Simulation summary

## Sc2PdAg (Immm)
PBEsol results
electronic DOS in a window of about ±0.4 eV centered on the Fermi energy: 0.833 states/eV per atom

## AuSn (I4/mmm)
optB88-vdW results
electronic DOS in a window of about ±0.4 eV centered on the Fermi energy: 0.494 states/eV per atom

## HfTaN (P4/nmm)
optB86b-vdW results
electronic DOS in a window of about ±0.4 eV centered on the Fermi energy: 0.461 states/eV per atom

## LiRh2Si (Immm)
r2SCAN results
electronic DOS in a window of about ±0.4 eV centered on the Fermi energy: 0.233 states/eV per atom
highest zone-center phonon frequency of the computed cell: 495.0 cm-1

## GeSi4C (Cm)
r2SCAN results
electronic DOS in a window of about ±0.4 eV centered on the Fermi energy: 0.099 states/eV per atom

## WPd3 (Fmmm)
vdW-DF3-opt1 results
electronic DOS in a window of about ±0.4 eV centered on the Fermi energy: 0.659 states/eV per atom

## TaGa (P2_1/m)
r2SCAN+SOC results
electronic DOS in a window of about ±0.4 eV centered on the Fermi energy: 0.221 states/eV per atom

## TiPd2 (Fmmm)
SOGGA results
electronic DOS in a window of about ±0.4 eV centered on the Fermi energy: 0.641 states/eV per atom